YCI, substitutional bromine impurity at the iodine site in a sheet, 1 in 8 by revPBE → work function 4.32 eV
WNbSi4, (001) slab, about 12 Å thick by LDA → work function 4.46 eV